At the r²SCAN+rVV10 level, trigonal AlSiTe3 (P-31m) (temperature: 300 K) shows a third-order force as a percentage of the second-order force for classical thermal displacements of 17, a percentage contribution of four-phonon processes to the scattering of heat-carrying phonons of 7 and a Wigner coherence term as a percentage of total κL of 3.
At the r²SCAN+U level, double perovskite Ca2MnWO6 (temperature: 300 K) shows a third-order force as a percentage of the second-order force for classical thermal displacements of 17, a percentage contribution of four-phonon processes to the scattering of heat-carrying phonons of 9 and a Wigner coherence term as a percentage of total κL of 15.
According to DFT (r2SCAN), cubic TiC (temperature: 300 K) has a third-order force as a percentage of the second-order force for classical thermal displacements of 9, a percentage contribution of four-phonon processes to the scattering of heat-carrying phonons of 2 and a Wigner coherence term as a percentage of total κL of 0.00.
At the r²SCAN+U level, double perovskite La2CoFeO6 (R-3) (temperature: 600 K) shows a third-order force as a percentage of the second-order force for classical thermal displacements of 20, a percentage contribution of four-phonon processes to the scattering of heat-carrying phonons of 26 and a Wigner coherence term as a percentage of total κL of 35.
According to DFT (r2SCAN), tetragonal Ba2AgTeO6 (I4/m) (temperature: 300 K) has a third-order force as a percentage of the second-order force for classical thermal displacements of 19, a percentage contribution of four-phonon processes to the scattering of heat-carrying phonons of 14 and a Wigner coherence term as a percentage of total κL of 11.
At the DFT (r2SCAN) level, tetragonal ReGaSi (P4/nmm) (temperature: 600 K) shows a third-order force as a percentage of the second-order force for classical thermal displacements of 16, a percentage contribution of four-phonon processes to the scattering of heat-carrying phonons of 11 and a Wigner coherence term as a percentage of total κL of 2.
At the DFT (r2SCAN) level, RuOF3 (P212121) (at 600 K) shows a third-order force as a percentage of the second-order force for classical thermal displacements of 22, a percentage contribution of four-phonon processes to the scattering of heat-carrying phonons of 20 and a Wigner coherence term as a percentage of total κL of 16.
According to DFT (r2SCAN), trigonal BaSr2O3 (P-3m1) (temperature: 300 K) has a third-order force as a percentage of the second-order force for classical thermal displacements of 16, a percentage contribution of four-phonon processes to the scattering of heat-carrying phonons of 10 and a Wigner coherence term as a percentage of total κL of 6.
According to DFT (r2SCAN), BaBe2Si2O7 (Pnma) (at 600 K) has a third-order force as a percentage of the second-order force for classical thermal displacements of 19, a percentage contribution of four-phonon processes to the scattering of heat-carrying phonons of 12 and a Wigner coherence term as a percentage of total κL of 33.
According to DFT (r2SCAN), tetragonal MgGa2O4 (P4_122) (temperature: 300 K) has a third-order force as a percentage of the second-order force for classical thermal displacements of 15, a percentage contribution of four-phonon processes to the scattering of heat-carrying phonons of 2 and a Wigner coherence term as a percentage of total κL of 2.
At the r²SCAN+rVV10 level, monoclinic K2Bi8Se13 (C2/m) (temperature: 300 K) shows a third-order force as a percentage of the second-order force for classical thermal displacements of 21, a percentage contribution of four-phonon processes to the scattering of heat-carrying phonons of 7 and a Wigner coherence term as a percentage of total κL of 24.
According to r²SCAN+U, triclinic ZnNiP2O7 (P-1) (temperature: 300 K) has a third-order force as a percentage of the second-order force for classical thermal displacements of 13, a percentage contribution of four-phonon processes to the scattering of heat-carrying phonons of 8 and a Wigner coherence term as a percentage of total κL of 11.